Computed values

3C-GaP, As atom occupying a Ga lattice site (As_Ga), neutral | HSE06 (remark: from a small supercell, whose images affect the defect strongly; the force constants are rough) | k_stretch(As–P) for the 4 nearest P atoms 4.2 eV/Å²